AlMe3 adsorbed on α-cristobalite SiO2(101) with 2.4 OSiMe3 and 2.4 OH per nm², non-dissociative adsorption, θ = 0.61 nm⁻² by r2SCAN+rVV10 (remark: not checked against measurements; distant slab atoms move, so it may depend on the cell's size; one of several forms of this termination; counts from the monomer, though the vapour can be largely dimers) => adsorption energy, negative when adsorption is favourable -0.98 eV
HfBr4 adsorbate on a hydroxylated α-Al2O3(0001) surface with a bridging OH coverage of 15.3 per nm², non-dissociative adsorption, θ = 0.73 nm⁻² by r2SCAN+rVV10 (remark: not checked against measurements) => adsorption energy, negative when adsorption is favourable -2.73 eV
HfCp(NMe2)3 adsorbed on β-Si3N4(0001) with 6.0 OH and 6.0 NH per nm², non-dissociative adsorption, θ = 0.67 nm⁻² by ωB97M-V//r2SCAN+rVV10 (remark: not checked against measurements; the surface is metastable, as it has a lower form; at best metastable, as a reacted form is lower in r2SCAN+rVV10) => adsorption energy, negative when adsorption is favourable -1.04 eV
Ta(NtBu)(NEt2)3 adsorbed on bare bixbyite Y2O3(111), non-dissociative adsorption, θ = 0.52 nm⁻² by HSE06-D3//r2SCAN+rVV10 (remark: not checked against measurements) => adsorption energy, negative when adsorption is favourable -3.25 eV
RuO4 on Ru(0001)-(1×1)-H with H in fcc hollow sites, non-dissociative adsorption, θ = 0.99 nm⁻² by vdW-DF2 (remark: not checked against measurements; at best metastable, as a reacted form is lower in r2SCAN+rVV10) => adsorption energy, negative when adsorption is favourable -0.57 eV
EtNH2 adsorbed on hydroxylated monoclinic HfO2(-111), with 2.3 terminal OH and 2.3 bridging OH per nm², coverage 0.76 per nm², intact by rev-vdW-DF2//r2SCAN+rVV10 (remark: not checked against measurements) => adsorption energy, negative when adsorption is favourable -1.47 eV
atomic F adsorbed on Mo(110), with half a layer of O in threefold hollows (2×1), coverage of 0.89 nm⁻² by RPA@PBEsol//r2SCAN+rVV10 (remark: not checked against measurements) => adsorption energy, negative when adsorption is favourable -4.13 eV
thiophene adsorbed on Si(100)-(2×1), with one Cl on each dimer atom, non-dissociative adsorption, θ = 0.85 nm⁻² by HSE06-D3//r2SCAN+rVV10 (remark: not checked against measurements) => adsorption energy, negative when adsorption is favourable -0.31 eV
O2 on PF3/Ir(111) at a precoverage of 2.9 PF3/nm², lateral cell area: 1.03 nm² by optB88-vdW//rev-vdW-DF2 (remark: the same calculation in rev-vdW-DF2 missed its lab check on clean surfaces) => surface binding energy of the adsorbate, Eb (negative if bound) -1.59 eV, change in adsorbate binding energy from the clean surface (positive = weakened, negative = strengthened) 0.02 eV
MeCHO adsorbed on hydroxylated anatase TiO2(001), with 4.7 terminal OH per nm², non-dissociative adsorption, θ = 0.78 nm⁻² by RPBE-D3//r2SCAN+rVV10 (remark: not checked against measurements; the real surface's reconstruction is left out; at best metastable, as a reacted form is lower in r2SCAN+rVV10) => adsorption energy, negative when adsorption is favourable -0.43 eV
CH4 on an otherwise clean Cu(111) surface, non-dissociative adsorption, θ = 1.14 nm⁻² by RPA@PBEsol//r2SCAN+rVV10 (remark: this method missed its lab check) => adsorption energy, negative when adsorption is favourable -0.05 eV
W(CO)6 adsorption on Si0.5Ge0.5(100), each dimer OH-terminated at Si and H-terminated at Ge, in an alternating (zigzag) arrangement along the row, non-dissociative adsorption, θ = 0.82 nm⁻² by ωB97M-V//r2SCAN+rVV10 (remark: not checked against measurements; one random arrangement of the alloy) => adsorption energy, negative when adsorption is favourable -0.70 eV
surface-bound SiBr2Cl2 on silicon-terminated tetragonal WSi2(112) by r2SCAN+rVV10//rev-vdW-DF2 (remark: the same calculation in rev-vdW-DF2 missed its lab check) => surface binding energy of the adsorbate, Eb (negative if bound) -0.50 eV, formation energy ΔEf with respect to gaseous HCl, SiH4, HBr and H2 -3.71 eV
CH3CH(CH3)OH on CO/Rh(111) at a precoverage of 9.9 CO/nm², lateral cell area: 1.01 nm² by r2SCAN+rVV10//rev-vdW-DF2 (remark: the same calculation in rev-vdW-DF2 missed its lab check on clean surfaces; the slab's lower magnetic state isn't used) => surface binding energy of the adsorbate, Eb (negative if bound) -1.04 eV, change in adsorbate binding energy from the clean surface (positive = weakened, negative = strengthened) -0.01 eV
CO on an unsupported h-BN monolayer, non-dissociative adsorption, θ = 0.74 nm⁻² by ωB97M-V//r2SCAN+rVV10 (remark: not checked against measurements) => adsorption energy, negative when adsorption is favourable -0.13 eV
Hf(NEtMe)4 adsorbed on a free sheet of graphene, coverage 0.77 per nm², intact by RPBE-D3//r2SCAN+rVV10 (remark: not checked against measurements) => adsorption energy, negative when adsorption is favourable -0.82 eV
HCHO(ads) on CoSi2(111) with Si termination and a precoverage of 16.1 Si/nm², lateral cell area: 1.12 nm² by optB88-vdW//rev-vdW-DF2 (remark: the same calculation in rev-vdW-DF2 missed its lab check on clean surfaces) => surface binding energy of the adsorbate, Eb (negative if bound) -1.51 eV, change in adsorbate binding energy from the clean surface (positive = weakened, negative = strengthened) -0.27 eV
MoOCl4 adsorbed on hydroxylated monoclinic ZrO2(-111), with 4.5 bridging OH per nm², coverage 0.75 per nm², intact by RPA+rSE@PBEsol//r2SCAN+rVV10 (remark: not checked against measurements; a bond of the surface opens) => adsorption energy, negative when adsorption is favourable -2.39 eV